{"compound": "cyclo[CCCH(O)CCHCH] adsorbed on Mo(111)", "method": "rev-vdW-DF2", "shortest bond from adsorbate O to surface Mo [Å]": 2.08, "shortest bond from adsorbate C to surface Mo [Å]": 2.13, "O-C bond length within the adsorbate [Å]": 1.44, "longest C-C bond length within the adsorbate [Å]": 1.54}
{"compound": "clean (111) surface of copper", "system": "reaction Hf(OtBu)4 → C16H35HfO4* + H* (by C-H scission; Hf(OtBu)4 = tetrakis(tert-butoxo)hafnium) at a full inhibitor layer of pyridine (bound by pyridine → C5H4N* + ½ H2; 4.7 per nm²), less one molecule per cell,, 1.48 nm² cell", "method": "optB88-vdW//r²SCAN+rVV10", "remark": "not checked against measurements", "transition-state energy (relative to the separated reactants) [eV]": 0.71, "activation barrier (from the adsorbed state) [eV]": 1.97, "shift of the transition-state energy by the inhibitor (inhibited less uninhibited surface, each at its best site) [eV]": 0.56, "reaction energy (from the separated reactants to the adsorbed products) [eV]": 0.32}